{"compound": "MnCl2Br2", "space_group": "P-1", "system": "neutral Cl vacancy, 30-atom cell", "method": "CAM-B3LYP", "total spin magnetic moment of the cell [μB]": 19, "largest local spin magnetic moment μ_spin [μB]": 3.946}
{"compound": "monoclinic Y2C3N6", "space_group": "C2/m, no. 12", "system": "substitutional Mn on the Y site, x_Mn = 12.5%", "method": "PBEsol", "total spin magnetic moment of the cell [μB]": 4, "largest local spin magnetic moment μ_spin [μB]": 3.435}
{"compound": "glaserite-type K3YV2O8", "system": "Cl-on-O substitution (Cl(O)) (2-fold site), doped with 12.5% chlorine", "method": "mBJ", "total spin magnetic moment of the cell [μB]": 1, "largest local spin magnetic moment μ_spin [μB]": 0.923}
{"compound": "monoclinic KAsSe2", "space_group": "Cc", "system": "Cl-on-Se substitution (Cl(Se)) (site 2 of 4), on 1 of 16 sublattice sites", "method": "r2SCAN", "total spin magnetic moment of the cell [μB]": 1.002, "largest local spin magnetic moment μ_spin [μB]": 0.312}
{"compound": "tetragonal ZnAl2Te4 (zinc aluminum telluride)", "space_group": "P-42m", "system": "Ga-on-Zn substitution (Ga(Zn)), on 1 of 4 sublattice sites", "method": "WC", "remark": "doubtful", "total spin magnetic moment of the cell [μB]": 0.006, "largest local spin magnetic moment μ_spin [μB]": 0.001}
{"compound": "L12 CrPt3", "space_group": "Pm-3m", "system": "Nb substituting for Cr, 1 in 8", "method": "PBEsol", "remark": "doubtful", "total spin magnetic moment of the cell [μB]": 19.4}
{"compound": "Hf3Zr2S6Se4", "space_group": "P3m1", "system": "neutral Hf vacancy (next to 6 Se), 45-atom cell", "method": "r²SCAN+D3(BJ)", "remark": "doubtful: the moment doesn't fit the electron count, so bands are partly filled on this k-mesh", "total spin magnetic moment of the cell [μB]": 3, "largest local spin magnetic moment μ_spin [μB]": 0.381}
{"compound": "triclinic ZnCrPO5", "space_group": "P-1", "system": "neutral interstitial Li (Li(i)), 32-atom supercell", "method": "r2SCAN", "remark": "doubtful: the moment doesn't fit the electron count, so bands are partly filled on this k-mesh", "total spin magnetic moment of the cell [μB]": 0.798, "largest local spin magnetic moment μ_spin [μB]": 2.960}
{"compound": "trigonal AgAlS2 (silver aluminium sulfide)", "space_group": "P3m1", "system": "Bi-on-Ag substitution (Bi(Ag)), on 1 of 9 sublattice sites", "method": "PBEsol", "remark": "doubtful: the moment doesn't fit the electron count, so bands are partly filled on this k-mesh", "total spin magnetic moment of the cell [μB]": 1.402, "largest local spin magnetic moment μ_spin [μB]": 0.225}
{"compound": "triclinic InGa3TeSe3", "space_group": "P1", "system": "P-on-Se substitution (P(Se)) (site 6 of 6), on 1 of 12 sublattice sites", "method": "LDA", "remark": "doubtful", "total spin magnetic moment of the cell [μB]": 0.324, "largest local spin magnetic moment μ_spin [μB]": 0.021}
{"compound": "rhombohedral Na3InCl6", "space_group": "R-3", "system": "Te-on-Cl substitution (Te(Cl)), on 1 of 18 sublattice sites", "method": "PBEsol", "total spin magnetic moment of the cell [μB]": 1, "largest local spin magnetic moment μ_spin [μB]": 0.365}
{"compound": "ilmenite cadmium metastannate", "system": "Cu-on-Sn substitution (Cu(Sn)), on 1 of 8 sublattice sites", "method": "PBEsol+U", "total spin magnetic moment of the cell [μB]": 1.004, "largest local spin magnetic moment μ_spin [μB]": 0.702}
{"compound": "scheelite-type scandium vanadate", "system": "Nb-on-Sc substitution (Nb(Sc)), on 1 of 8 sublattice sites", "method": "r²SCAN+D3(BJ)-ATM", "total spin magnetic moment of the cell [μB]": 2, "largest local spin magnetic moment μ_spin [μB]": 0.741}
{"compound": "triclinic NaFeSO4F", "space_group": "P-1", "system": "Se-on-O substitution (Se(O)) (site 4 of 4), on 1 of 16 sublattice sites", "method": "mBEEF", "total spin magnetic moment of the cell [μB]": 0.000, "largest local spin magnetic moment μ_spin [μB]": 3.697}
{"compound": "tetragonal barium peroxide", "space_group": "I4/mmm", "system": "Hf-on-Ba substitution (Hf(Ba)), on 1 of 16 sublattice sites", "method": "r2SCAN", "remark": "doubtful: the cells may differ in a second way, such as a distortion that only some of them made, so their differences needn't come from the stated change", "total spin magnetic moment of the cell [μB]": 2, "largest local spin magnetic moment μ_spin [μB]": 0.664}
{"compound": "monoclinic SrS2 (strontium disulfide)", "space_group": "C2/c", "system": "P-on-S substitution (P(S)), on 1 of 16 sublattice sites", "method": "r²SCAN+rVV10", "total spin magnetic moment of the cell [μB]": 1, "largest local spin magnetic moment μ_spin [μB]": 0.294}